We ran GGA-PBE on PdPtGe (Pm) (remark: doubtful: it includes the strain energy of another functional's geometry) and found that its E$_{form}$ is -0.45 eV per atom.
We ran GGA-PBEsol on ordered Ta$_{0.75}$Nb$_{0.25}$NO (P1) and found that its ΔE$_{mix}$ vs. P21/c TaNO and P21/c NbNO is 0.188 meV per atom.
We ran GGA-PBEsol on an ordered In$_{0.5}$Ga$_{0.5}$N(11-20) slab (P3m1) (8.3 Å thick) and found that its IP is 5.38 eV.
When a thin film exposing the (110) face of PtAl$_{2}$ (with a thickness of about 8 Å) is calculated with GGA-PBEsol, the cell parameter a is 4.166 Å, the lattice parameter b is 5.892 Å, the average nearest-neighbor distance is 2.499 Å and the thickness t measured between outermost atomic centres is 6.079 Å.
We ran GGA-PBE on MgZn$_{2}$O$_{3}$ (P3m1) (+0.75% in-plane biaxial strain, (0001)-oriented (pseudocubic {111})) and found that its cell parameter a is 3.295 Å and its c is 7.932 Å.
When Y2ScAl3N6 (C2/m) is calculated with DFT-LDA, the average electron effective mass is 0.32 m₀.
We ran GGA-PBEsol on rhombohedral VGaC₂ (No. 160) (remark: without LO-TO splitting) and found that its highest-frequency Γ mode without LO–TO splitting is 802 cm-1.
When Mg$_{5}$CdPb$_{6}$O$_{12}$ (I4mm) is calculated with rVV10, the average electron effective mass is 0.35 m₀.
We ran HSE06 hybrid DFT on an ordered LiCl$_{0.5}$I$_{0.5}$(11-20) slab (R-3m) (10.0 Å thick) and found that its CBM depth below vacuum is 1.90 eV.
When ordered LiTa$_{0.5}$Nb$_{0.5}$O$_{3}$ (R-3) is calculated with GGA-PBE, the average electron effective mass is 0.62 m₀.
When a neutral sulfur vacancy defect (4-fold site) in a sheet of TiS$_{3}$ (32 atoms per supercell) is calculated with HSE06 hybrid DFT (remark: doubtful), the IP is 5.00 eV.
We ran GGA-PBEsol on Ga substituting for Mg (site 1 of 2) in Mg2SnSiN4 (I-4) (1 in 8) and found that its substitutional energy is 2.03 eV.
We ran PET-OMat-S (machine-learned potential) on ordered Sn$_{0.125}$Ge$_{0.125}$Si$_{0.75}$ (Amm2) and found that its ΔE$_{mix}$ vs. Cmcm GeSi$_{3}$ and Cmcm SnSi$_{3}$ is -6.746 meV per atom.
When a RuAl$_{2}$(110) slab (I4/mmm) (13.3 Å thick) is calculated with WC, the work function Φ is 4.49 eV.
When TiSb$_{2}$ (I4/mcm) is calculated with GGA-PBE, the density of states within about 0.4 eV of the Fermi energy is 0.423 states/eV per atom.
Experimentally, bulk ZnPS3 (C2/m) has an optical gap of 3.4 eV. We ran PBE+D3(BJ) on a 2D sheet of ZnPS$_{3}$ (C2/m) (2-layer-thick film) and found that its calculated band gap E$_{g}$ is 2.18 eV.
When CrIrCoPb (F-43m) is calculated with PET-OMat-S (machine-learned potential), the G$_{H}$ is 48.52 GPa, the E$_{Hill}$ is 131.2 GPa, the elastic stiffness coefficient c$_{11}$ is 182.9 GPa, the elastic stiffness coefficient c$_{12}$ is 130.9 GPa, the elastic stiffness coefficient c$_{44}$ is 73.54 GPa and the Poisson's ratio (Voigt–Reuss–Hill average) is 0.352.
When a 2D sheet of ordered In$_{0.5}$Ga$_{0.5}$S$_{0.5}$Se$_{0.5}$ is calculated with GGA-PBEsol, the CBM depth below vacuum is 4.47 eV.
When a La$_{3}$LuO$_{6}$(010) slab (Cm) (5.8 Å thick) is calculated with DFT-LDA (remark: doubtful: the cell's symmetry or starting geometry may have kept it from a lower structure), the calculated band gap E$_{g}$ is 2.55 eV.
When 3R-NbS$_{2}$ is calculated with PBE+D3(BJ), the density of states within about 0.2 eV of the Fermi energy is 0.858 states/eV per atom and the mean Fermi velocity ⟨v$_{F}$⟩ is 2.489 10⁵ m/s.
When a 2D sheet of BiSb$_{3}$Se$_{3}$Te$_{3}$ (Cm) (2-layer-thick film) is calculated with DFT-LDA (remark: doubtful), the CBM depth below vacuum is 4.93 eV.
When a thin film exposing the (001) face of SnSe (thickness of about 12 Å, with substitution of the outermost Se by S) is calculated with PBE0@PBE, the IP is 4.92 eV.
When neutral silicon on the platinum site in MnP-type PtSi (Si-rich limit, 32-atom supercell) is calculated with GGA-PBE, the defect formation energy is 1.63 eV.
When a HfTi$_{2}$N$_{3}$(110) slab (I4/mmm) (8.7 Å thick) is calculated with GGA-PBE, the density of states within about 0.2 eV of the Fermi energy is 0.464 states/eV per atom.
When Al2InGa3P6 (Cm) is calculated with r2SCAN meta-GGA (remark: doubtful), the average electron effective mass is 0.26 m₀.
We ran r2SCAN meta-GGA on Ti$_{3}$Cr$_{2}$N$_{5}$ (C2/m) and found that its net magnetization is 0.38 μB/atom.
When a tin-on-mercury substitution in Mg$_{2}$Hg (Pnma) (1-in-8 replacement) is calculated with GGA-PBEsol, the density of states within about 0.4 eV of the Fermi energy is 0.344 states/eV per atom.
We ran GGA-PBE on the (110) surface of Be3ZnO4 (Amm2) (6.4 Å film) and found that its CBM depth below vacuum is 3.34 eV.
We ran GGA-PBEsol on Ga3AlIn2N6 (P31m) and found that its volume is 12.4 Å^3/atom.
When CuAlHf$_{2}$O$_{6}$ (R3) is calculated with GGA-PBE, the G$_{H}$ is 62.86 GPa, the E$_{Hill}$ is 167.8 GPa, the elastic stiffness coefficient c$_{11}$ is 296.6 GPa, the elastic stiffness coefficient c$_{12}$ is 173.5 GPa, the elastic stiffness coefficient c$_{13}$ is 95.27 GPa and the elastic stiffness coefficient c$_{33}$ is 234.8 GPa.
When an anhydrite-type NaO$_{4}$Cl(001) slab (10.7 Å thick) is calculated with PET-OMat-S (machine-learned potential), the surface energy γ is 0.12 J m-2.
When the (10-10) surface of AuInO2 (R-3m) (4.8 Å film) is calculated with SevenNet-l3i5 (machine-learned potential), the surface energy γ is 1.10 J m-2.